We ran TASK on a V_O–NH complex near the a-SiO2/a-InGaZnO4 interface (model 2) (3.2 Å into the amorphous InGaZnO4 from interface 1) (remark: one site in one model; shallow levels aren't counted; the passivant doesn't stay bonded at the defect) and found that its stable charge across the gap of amorphous InGaZnO4 is 0.00 e.